DFT results

CaMgAg₂Au₃ (C2) was studied in DFT-HSE06, where its ΔH_f equals -0.44 eV atom⁻¹.